Calculated properties

α-cristobalite SiO2(101) surface with 4.9 single silanol groups/nm², reaction O-GaMe2* + iPrOH → O-GaMe(OiPr)* + CH4 (co-reactant's ligand exchange; following O-H* + GaMe3 → O-GaMe2* + CH4; the grafted Ga is bonded to one O and one OH of the surface), calculated in a cell of 1.63 square nanometers; r2SCAN+rVV10; Ga-O distance at the transition state (a bond that the reaction forms): 1.98 Å; H-O distance at the transition state (a bond that the reaction forms): 1.32 Å; H-C distance at the transition state (a bond that the reaction forms): 1.35 Å; O-H distance at the transition state (a bond that the reaction breaks, shorter of two): 1.11 Å; O-H distance at the transition state (a bond that the reaction breaks, longer of two): 1.32 Å; Ga-C distance at the transition state (a bond that the reaction breaks): 2.10 Å